Q: What does PBEsol give for LaPd2Ga (No. 166) (with the lattice vectors of LaNi2Ga) (remark: without LO-TO splitting)?
A: The highest Γ-point phonon frequency is 258 cm-1.